Simulation summary

ordered Al0.5Ga0.5N (#166) by MS2 => calculated smallest direct gap 3.190 eV
ordered InSe0.25S0.75 (#156) by HSE06@PBE => calculated E_g 1.35 eV
Ga3Al5As8 (P3m1), P3m1 order with 12% unlike pairs by PBEsol+D3(BJ) => calculated E_g 0.89 eV
ZnCdMgO3 (#8), +1% uniaxial deformation along [001] by HSE06@PBE => calculated E_g 2.41 eV